Calculated properties

[hybrid DFT (HSE06)] Ag3C3N3TeS2 (space group Cm): average nearest-neighbor distance for sulfur atoms = 1.661 Å, average nearest-neighbor distance for tellurium atoms = 2.034 Å
[DFT (PBEsol)] ordered YCuTe0.5S1.5 (space group Cm): average nearest-neighbor distance for sulfur atoms = 2.325 Å, average nearest-neighbor distance for tellurium atoms = 2.494 Å
[DFT (PBEsol)] AgS2 (space group Cc): average nearest-neighbor distance for sulfur atoms = 2.069 Å
[hybrid DFT (HSE06)] Ba2HgS2Br2 (space group C2/m): average nearest-neighbor distance for sulfur atoms = 2.312 Å
[HSE06+D3] NaAlP2S6 (space group C2): average nearest-neighbor distance for sulfur atoms = 2.026 Å
[r²SCAN+D3(BJ)] Al2Ga2TeSSe4 (space group Pm) (remark: doubtful): average nearest-neighbor distance for sulfur atoms = 2.250 Å
[DFT (r2SCAN)] BeMg3S4 (space group Cm): average nearest-neighbor distance for sulfur atoms = 2.228 Å
[DFT (PBEsol)] Ba2Sr4Ni2SO7 (space group P-1): average nearest-neighbor distance for sulfur atoms = 2.835 Å
[DFT (PBEsol)] BaSr2NiS4 (space group C2/c) (remark: not the ground state): average nearest-neighbor distance for sulfur atoms = 2.355 Å
[DFT (r2SCAN)] NaLi2Se3S6 (space group Imm2): average nearest-neighbor distance for sulfur atoms = 2.138 Å
[r²SCAN+rVV10] NiC2N2S2 (space group C2/m): average nearest-neighbor distance for sulfur atoms = 1.643 Å
[DFT (r2SCAN)] ordered SrSe1.5S1.5 (space group P1): average nearest-neighbor distance for sulfur atoms = 2.229 Å
[DFT (r2SCAN)] ordered LaSe1.5S0.5 (space group Imm2): average nearest-neighbor distance for sulfur atoms = 2.251 Å
[DFT (r2SCAN)] CuAg2C3N3SeS2 (space group Cm): average nearest-neighbor distance for sulfur atoms = 1.658 Å, average nearest-neighbor distance for selenium atoms = 1.816 Å
[DFT (r2SCAN)] Ba2Cu2HfSe3S2 (space group C2/m): average nearest-neighbor distance for sulfur atoms = 2.323 Å, average nearest-neighbor distance for selenium atoms = 2.445 Å
[r²SCAN+rVV10] FeC2N2SeS (space group Cm) (remark: not the ground state): average nearest-neighbor distance for sulfur atoms = 1.643 Å, average nearest-neighbor distance for selenium atoms = 1.791 Å